First-principles data

r2SCAN predicts that diffusion of interstitial helium in Ni$_{3}$Al (trinickel aluminide) (space group Pm-3m) (at the highest saddle for diffusion in three dimensions, He next to 1 Ni and 1 Al) (remark: run without spin, though r2SCAN would give the crystal moments) has a vibrational energy ħω of He in the fixed host (lower of two modes across the path) of 45 meV and a vibrational energy ħω of He in the fixed host (higher of two modes across the path) of 91 meV.